1. MoNiP₂ (space group No. 164), same cell size and shape as CrNiP₂: PBEsol (remark: doubtful) mean Fermi velocity 5.154 10⁵ m/s
2. GaAlNAs (space group No. 156), -3% (0001) biaxial strain: WC mean Fermi velocity 3.979 10⁵ m/s